HSE06 ΔSCF on r2SCAN+rVV10 geometries predicts that a C atom (in C6H6N; bonded to N and 2 C) of reacted aniline (split into C6H6N (on Si) and H (on N)) on bare (10-10) β-Si3N4 (adsorbed at a surface density of 0.76 × 10¹⁴ per cm²) (remark: not checked against measurements; other products may be lower; less sure, as electrons probably drifted into a level that the hole pulls down) has a core-level C 1s binding-energy shift (relative to C bonded to N and 2 C in gaseous aniline) of 1.14 eV.

HSE06 ΔSCF on r2SCAN+rVV10 geometries predicts that a Si atom (bonded to 3 C and Cl) of intact adsorbed SiMe3Cl on unterminated 4H-SiC(11-20) surface (adsorbed at a surface density of 0.93 × 10¹⁴ per cm²) (remark: not checked against measurements; at best metastable, as a reacted form is lower; less sure, as electrons probably drifted into a level that the hole pulls down) has a core-level Si 2p3/2 binding-energy shift (relative to Si bonded to 3 C and Cl in gaseous SiMe3Cl) of 0.28 eV.

binary-encounter-Bethe (BEB) theory on G0W0 levels//ωB97X-D3(BJ) predicts that gaseous Ta(OEt)2 (name: diethoxotantalum) (remark: not checked against measurements; a ground state's spin is unsure) has a total electron-impact ionization cross section at 8 eV of 0.701 Å², a total electron-impact ionization cross section at 10 eV of 1.84 Å², a total electron-impact ionization cross section at 12 eV of 3.05 Å², a total electron-impact ionization cross section at 15 eV of 5.40 Å², a total electron-impact ionization cross section at 20 eV of 9.93 Å² and a total electron-impact ionization cross section at 30 eV of 16.1 Å².

rev-vdW-DF2 gives W(CH3)6(g) + 12 O3(g) → W(s) + 6 CO2(g) + 9 H2(g) + 12 O2(g) (remark: this method missed its lab check, putting depositions too far uphill) an electronic reaction energy of -40.19 eV, a reaction free energy with each gas at 1 bar (200 °C) of -49.91 eV, a reaction free energy with each gas at 1 bar (300 °C) of -51.67 eV and a reaction free energy with each gas at 1 bar (400 °C) of -53.43 eV.